Computed values

Formula & Space group & Case & Method & Remark & A$_{iso}$(¹³C) [MHz] & Dipolar part of the ¹³C hyperfine interaction, (A∥ − A$_{iso}$)/2 [MHz] & net spin within the atom's Voronoi cell [electrons] \\
\hline
3C-SiC & #216 & vacancy-H pair (V$_\text{Si}$–H$_\text{i}$), 3C polytype, charge 0, spin 3/2, about C3v symmetry, nucleus: C with 1 H at 1.10 Å and 3 Si at 1.87 Å, 3.34 Å from the atom with the most spin & DD-PBE0 on HSE06 geometries & a state with opposed spins is lower; not HSE06's ground state & 5.36 & 1.81 & 0.042 \\